Formula & Space group & Theory & Result \\
\hline
TaOsIr & Cmmm & r2SCAN meta-GGA & tensile strain at the peak stress 28 %; ideal tensile strength along c 56.4 GPa \\
KSbO3-type La3Ir3O11 & - & r2SCAN meta-GGA & tensile strain at the peak stress 19 %; ideal tensile strength along a cube axis 22.2 GPa \\
PaOs3B & P-6m2 & r2SCAN meta-GGA & tensile strain at the peak stress 12 %; ideal tensile strength along a cube axis 16.5 GPa \\